Computed values

orthorhombic CaVO3, (010)-oriented surface, on: cation / r2SCAN+U (remark: with the H2O split) / adsorption energy of H2O on a metal or metalloid ion: -2.16 eV / adsorption energy of H2O on a metal or metalloid ion less that of NH3: -1.61 eV
zinc molybdenum oxide (#13), (010)-oriented surface / r2SCAN meta-GGA / adsorption energy of H2O on a metal or metalloid ion: -0.75 eV / adsorption energy of NH3 on a metal or metalloid ion: -0.93 eV / adsorption energy of H2O on a metal or metalloid ion less that of NH3: 0.18 eV